Simulation summary

## alpha-quartz SiO₂ in P3₂21, Bi_Si defect, charge 0, spin 1/2, about C1 symmetry, nucleus: O with 1 Si at 1.62 Å and 1 Bi at 2.11 Å, with the most spin
DD-PBE0 on HSE06 geometries results
isotropic ¹⁷O hyperfine coupling a: -91.9 MHz
axial ¹⁷O hyperfine coupling b (A∥ = a + 2b): -55.7 MHz
net spin on the atom (in its Voronoi cell): 0.313 electrons

## amorphous In-Ga-Zn oxide (In:Ga:Zn = 3:1:1), O atom (bonded to 2 In, 1 Ga and 1 Zn; 3.71 Å from the defect) at interstitial H (charge -1; as a hydroxyl; nearest metals Zn at 2.4 Å, Zn at 2.7 Å, In at 2.7 Å, In at 2.9 Å and In at 2.9 Å)
HSE06 on r2SCAN geometries results
remark: such values missed their lab check; a learned potential made the glass; metals trap two of the electrons, and in HSE06 such forms are almost never as stable as charge +1; includes a lasting rearrangement of the glass
quadrupole coupling C_Q of ¹⁷O: 2.71 MHz

## a-Si₃N₄ (4.3 F nm⁻², 4.3 NH nm⁻²), etch step (*N)3SiF + CH3F(g) → (*N)2SiF2 + *N(CH3) (CH3F breaking the Si-N back bond), at the Si that starts bonded to F at 1.58, N at 1.73, N at 1.77 and N at 1.80 Å, whose 1.80 Å bond breaks, 1.16 nm² cell
HSE06-D3(BJ)//r2SCAN+rVV10 results
remark: r2SCAN+rVV10 missed its lab check on barriers; a lower path may exist; a structure isn't fully relaxed; its edge-sharing tetrahedra may be unusually reactive; one patch of a glass that a learned potential made; one site of one small amorphous model; the surface is metastable, as it has a lower form
activation barrier (from the adsorbed state): 2.52 eV
transition-state energy (relative to the separated reactants): 2.13 eV
reverse barrier: 3.24 eV
overall barrier (largest rise from any state to a later one): 2.52 eV

## alpha-Al₂O₃, In_Al defect, net spin 1 μB at charge -1 and 0 μB at charge -2
HSE06 hybrid DFT results
remark: one charge is never the lowest (negative U)
transition level above valence band (-1/-2): 7.37 eV
transition level below conduction band (-1/-2): 0.75 eV

## zinc-blende GaP in F-43m, Pd on Ga's site, net spin 2 μB at charge -1 and 1 μB at charge -2
DD-r2SCAN results
remark: the spin is unsure
transition level above valence band (-1/-2): 1.47 eV
transition level below conduction band (-1/-2): 0.88 eV

## amorphous Si₄₀O₄₀N₁₈C₁₀H₁₄ cell representing SiOCN with 11 at.% H, reaction Si-C + HCl → Si-Cl + H-C of one molecule with one Si-C bond, at one 2.02 Å bond picked as typical, with the attacked Si bonded to 2 O and 2 C, and the leaving C to 4 Si at angles of 100°, 110° and 122° to the bond, at the transition state
r2SCAN+rVV10 results
remark: the glass is a bond-switching model; other bonds change too; the highest of 2 saddles
imaginary wavenumber with the rest of the glass held still: 236 cm-1
distance from the attacked Si to the leaving C: 3.76 Å
distance from the attacked Si to the molecule's Cl: 2.27 Å
distance from the molecule's Cl to the transferred H: 3.07 Å
distance from the leaving C to the transferred H: 2.20 Å

## H-terminated Si₀.₅Ge₀.₅(100)-(2×1) with one H per dimer atom, etch step (*GeH)(*Si)2Si(OH) + H2O(g) + H2O(g) → (*Si)2Si(OH)2 + *GeH2 + H2O(g) (H2O breaking the Si-Ge dimer bond, with a second H2O as the proton's relay), at the Si that starts bonded to O at 1.66, Si at 2.35, Si at 2.36 and Ge at 2.47 Å, whose 2.47 Å bond breaks, 1.22 nm² cell
r2SCAN+rVV10 results
remark: one random arrangement of the alloy; the saddle may be that of another motion; so low a frequency is only rough
lower bound on the transition state's imaginary frequency: 85 cm-1

## monoclinic Ga₂O₃, N_O-S_O associate, charge 0, spin 1/2, on the O site with 3 Ga at a mean 1.91 Å and the O site with 3 Ga at a mean 1.87 Å, about C1 symmetry, nucleus: Ga with 1 N at 1.94 Å and 5 O at 1.95 to 2.14 Å, 1.94 Å from the atom with the most spin
DD-PBE0 on HSE06 geometries results
remark: this charge is never the stable one
quadrupole coupling eQVzz/h of ⁶⁹Ga: -27.7 MHz
net spin on the atom (in its Voronoi cell): -0.004 electrons

## Si, Au_Si-Feᵢ associate, charge -1, spin 2, about Cs symmetry, nucleus: Si with 3 Si at 2.34 to 2.39 Å, 1 Au at 2.44 Å and 1 Fe at 2.63 Å, 2.63 Å from the atom with the most spin, mean of 2 alike
HSE06 hybrid DFT results
remark: the ground state is unsure; the isotropic part lacks core polarization
principal ²⁹Si hyperfine value (smallest in size): -17.9 MHz
principal ²⁹Si hyperfine value (middle in size): -18.7 MHz
principal ²⁹Si hyperfine value (largest in size): -31.2 MHz

## vacant O site in amorphous In–Ga–Zn oxide (In:Ga:Zn = 2:1:1), 171-atom sample no. 7
HSE06 (relaxed in HSE06) + transition-state theory with r2SCAN prefactors results
remark: a learned potential made the glass; not checked against measurements; corrected for the glass's own relaxation
log10 of the defect's diffusivity in cm²/s (charge +2, at 400 °C): -10.5

## Sc-substituted polar orthorhombic Hf₀.₂₅Zr₀.₇₅O₂ with Sc on 6.25% of cation sites and 1.56% of the O sites vacant to compensate it, stress-free, one quasi-random Zr23Hf7Sc2O63 cell, uniform polarization reversal with the polar and spacer layers swapping roles
r2SCAN meta-GGA results
remark: not checked against measurements
switching barrier: 41.1 meV per formula unit
energy of the reversed state relative to the start, with the dopants left in place: 12.2 meV per formula unit
spontaneous polarization (half the charge switched along c): 47.7 μC/cm²

## isolated B adatom on Au(100)
RPBE results
remark: the same calculation in r2SCAN+rVV10 missed its lab check on barriers; the saddle lies beneath the surface
hopping diffusion barrier in the easiest direction: 0.644 eV

## MgO in Fm-3m, Sc on Mg's site next to a vacancy of O, charge 0, spin 1/2, about C2v symmetry, nucleus: O with 6 Mg at 2.07 to 2.11 Å, 4.61 Å from the atom with the most spin, mean of 2 alike
r2SCAN on HSE06 geometries results
quadrupole coupling eQVzz/h of ¹⁷O: -0.12 MHz
net spin on the atom (in its Voronoi cell): -0.003 electrons

## pristine Mo(110), Si atom (bonded to 3 O and C) of intact adsorbed Si(nPr)(OMe)3, coverage 0.65 per nm²
r2SCAN on r2SCAN+rVV10 geometries results
remark: at best metastable, as a reacted form is lower
Bader charge of Si (ground state): 3.08 e
Bader charge of Si (with the core hole, counting its charge): 2.83 e
adsorbate's gain of Bader electrons with the core hole (which overstates the charge transfer): 0.54

## bare ZrO₂(001) (monoclinic, rearranged, 5.6 O replaced per nm², 2 F added per O removed), removal of one surface atom as ZrF4(g), 1.07 nm² cell
r2SCAN+rVV10 results
remark: not checked against measurements; an upper bound
removal energy (at the easiest site found, with any ligands taken from the surface): 4.68 eV

## In at the Mo/β-Si₃N₄ coincidence phase boundary, (110) plane of Mo against (0001) plane of β-Si₃N₄, substituting on the most compressed Mo site, one solute atom per 1.05 nm², matched at 15:2 surface cells, rotated by 19.5°, Si3N4 strained by 3.6% and 1.5%
r2SCAN meta-GGA results
remark: not checked against measurements; an idealized interface, with no sites tried inside the Si3N4
segregation energy from a substitutional site in bulk Mo (negative if bound): 0.68 eV

## single layer of WSe₂, one impact of a neutral 15 eV Ar atom, incident along the normal, aimed at a point 0.1 Å from the highest W atom, on a line that passes 1.84 Å from Se at the top and 1.87 Å from Se at the top, slab at 0 K, at the moment of the greatest force on the projectile
r2SCAN molecular dynamics results
remark: one trajectory, not a mean
force on the projectile: 16.5 eV/Å
distance from the projectile to the nearest Se atom: 2.15 Å
depth of the projectile (below the host's highest atom, negative above it): -0.89 Å
kinetic energy of the projectile: 2.51 eV

## amorphous oxide with a metal composition of In:Ga:Zn = 5:1:3, O atom (bonded to 3 In and 1 Zn; 3.86 Å from the defect) at an O vacancy holding two H (charge +2; as one H on metal and a hydroxyl; the missing O was bonded to 2 In, 1 Ga and 1 Zn; nearest metals In at 2.2 Å, Zn at 2.2 Å, In at 2.3 Å, Ga at 2.3 Å and In at 3.4 Å)
r2SCAN meta-GGA results
remark: not checked against measurements; a learned potential made the glass; without the cell's charged background, about 0.2 eV higher per unit of positive charge; with the core hole its sign may differ
initial-state O 1s binding-energy shift (relative to its element's mean in the defect-free film): 0.12 eV
initial-state O 1s binding-energy shift (relative to the same atom without the defect): 0.12 eV

## amorphous Ga-Zn oxide (Ga:Zn = 5:1), O atom (bonded to 3 Ga; 3.94 Å from the defect) at interstitial H (charge -1; as a hydroxyl; nearest metals Ga at 2.4 Å, Ga at 2.5 Å, Ga at 2.8 Å, Ga at 3.0 Å and Ga at 3.2 Å)
HSE06 on r2SCAN geometries results
remark: such values missed their lab check; a learned potential made the glass; metals trap two of the electrons; includes a lasting rearrangement of the glass
quadrupole coupling C_Q of ¹⁷O: 3.77 MHz

## amorphous ternary oxide containing indium and zinc in a mole ratio of 2 to 1, O atom (neighbours Zn at 2.02 Å (which has 4 O), In at 2.10 Å (5 O), In at 2.14 Å (4 O), In at 2.19 Å (6 O)), defect-free, quenched sample 6, 1 eV broadening, energy scale calibrated to ZnO's measured peak
r2SCAN with half a core hole results
remark: such values missed their lab check; a learned potential made the glass
onset of the O K-edge absorption (where the cross-section reaches 0.25 Mb): 531.97 eV
centroid of the O K-edge absorption (over 528 to 548 eV): 538.40 eV
peak energy of the O K-edge absorption (1st of 2 peaks): 534.1 eV
peak energy of the O K-edge absorption (2nd of 2 peaks): 538.4 eV

## inward diffusion of F at the Cu(111) surface, the most weakly bound atom of an adsorbed layer of 5.9 F atoms/nm² (3 per cell), with the others left on the surface, from its most stable site up to 2.15 Å deep to that 2.15 to 4.3 Å deep
rev-vdW-DF2 results
remark: not checked against measurements; a host atom moved far off its site; metastable, as a structure with another adatom moved lies lower; the saddle leads to a state with a displaced host atom; not the effective barrier, as the route passes a lower minimum that would trap the atom
energy of the saddle point relative to the starting site (without zero-point energy): 0.53 eV

## reaction Rh(C2H4)2(acac)* → Rh(C2H4)2* + acac* on Rh(111) precovered with 5.7 NH per nm², 1.57 nm² cell, acac: acetylacetonate
rev-vdW-DF2 results
remark: this method missed its lab check on clean surfaces' barriers; the barrier may be far too high, as the path may not begin at the reactant's lowest pose; any barrier to entering the layer is left out
energy of the transition state relative to the gas-phase reactant: -0.18 eV

## bare Al(111), Ta atom (bonded to 5 Cl, and to 4 Al of the surface) of intact adsorbed TaCl5, coverage 0.91 per nm²
RPBE ΔSCF on r2SCAN+rVV10 geometries results
remark: its lab check passed, but had no case like this; its calibration, in a metal, may not carry over; less sure for a transition metal in a compound
core-level Ta 4f7/2 binding energy (from the Fermi level, calibrated to one measured line): 23.79 eV

## shorted capacitor with a tetragonal BaTiO₃ (001) ferroelectric layer (P4mm) on SrRuO₃(001) and under SrMoO₃(001), each electrode SrO-terminated at the film, 17 cation planes thick, ending in TiO2, cubic perovskite SrRuO3 and cubic perovskite SrMoO3 strained to fit the film, abrupt single-domain model, polarized away from the top interface
PBEsol on r2SCAN+rVV10 geometries results
remark: not checked against measurements; sensitive to the k-mesh; sensitive to spin; a band edge is near the Fermi level in r2SCAN+rVV10, so carriers may spill into the film
out-of-plane electric field in the film (negative if it opposes the polarization): -0.8 MV/cm